Computed values

1. PtCoO<sub>2</sub>(01-12) (R-3m) deposited on PtSn(10-10) (P6<sub>3</sub>/mmc): r2SCAN+rVV10 W<sub>sep</sub> 1.46 J/m2, shortest interatomic distance across the interface 2.22 Å, ΔΦ (PtCoO<sub>2</sub> relative to PtSn) 0.55 eV
2. Er on top of GaSb(001): DFT-r2SCAN interface energy per unit area -2.34 J/m2